Calculated properties

1. MnAc₂N₄ (P2₁/m, no. 11): r²SCAN plasma frequency 1.16 eV, rms Fermi velocity 1.56 ×10⁵ m/s, resistivity times mean free path 61.3 ×10⁻¹⁶ Ω m², lowest plasma frequency 0.62 eV, highest plasma frequency 1.69 eV, resistivity times mean free path along best axis 30.5 ×10⁻¹⁶ Ω m²
2. GaPd₂Y (R3̄m, no. 166): r²SCAN plasma frequency 6.29 eV, rms Fermi velocity 7.64 ×10⁵ m/s, resistivity times mean free path 10.0 ×10⁻¹⁶ Ω m², lowest plasma frequency 4.54 eV, highest plasma frequency 7.01 eV, resistivity times mean free path along best axis 8.32 ×10⁻¹⁶ Ω m²
3. InRh₆Ti₅ (P2/m, no. 10): r²SCAN plasma frequency 2.02 eV, rms Fermi velocity 2.29 ×10⁵ m/s, resistivity times mean free path 31.0 ×10⁻¹⁶ Ω m², lowest plasma frequency 1.67 eV, highest plasma frequency 2.52 eV, resistivity times mean free path along best axis 21.1 ×10⁻¹⁶ Ω m²
4. Mg4AgZn (I422): r²SCAN plasma frequency 6.52 eV, rms Fermi velocity 10.5 ×10⁵ m/s, resistivity times mean free path 12.8 ×10⁻¹⁶ Ω m², lowest plasma frequency 6.10 eV, highest plasma frequency 6.72 eV, resistivity times mean free path along best axis 12.2 ×10⁻¹⁶ Ω m²
5. Pt₂AgS₄ (Fd3̄m, no. 227): r²SCAN plasma frequency 3.10 eV, rms Fermi velocity 3.27 ×10⁵ m/s, resistivity times mean free path 17.9 ×10⁻¹⁶ Ω m²
6. Au3HfTe4 (P-43m): r2SCAN+rVV10 plasma frequency 2.83 eV, rms Fermi velocity 4.52 ×10⁵ m/s, resistivity times mean free path 28.8 ×10⁻¹⁶ Ω m²
7. Ga₃PtCe (I4mm, no. 107): r²SCAN plasma frequency 3.29 eV, rms Fermi velocity 3.61 ×10⁵ m/s, resistivity times mean free path 17.7 ×10⁻¹⁶ Ω m², lowest plasma frequency 2.84 eV, highest plasma frequency 3.50 eV, resistivity times mean free path along best axis 16.2 ×10⁻¹⁶ Ω m²
8. Mg2BiN (R-3m): r²SCAN plasma frequency 6.18 eV, rms Fermi velocity 16.7 ×10⁵ m/s, resistivity times mean free path 21.6 ×10⁻¹⁶ Ω m², lowest plasma frequency 0.38 eV, highest plasma frequency 7.57 eV, resistivity times mean free path along best axis 14.4 ×10⁻¹⁶ Ω m²